DFT results

HSE predicts that TiAlC2 (space group P4/mmm, #123) (remark: without LO-TO splitting) has a top zone-centre optical mode of 611 cm-1.
r²SCAN predicts that HfPt2Ga (space group P6_3/mmc, #194) (+0.75% biaxial strain in the (11-20) plane) (remark: without LO-TO splitting) has a top zone-centre optical mode of 224 cm-1.
GGA-PBEsol gives V5Pt (space group Cmmm, #65) (remark: without LO-TO splitting) a top zone-centre optical mode of 296 cm-1.
HSE gives Sc2RuIr (space group P4/mmm, #123) (remark: without LO-TO splitting) a top zone-centre optical mode of 346 cm-1.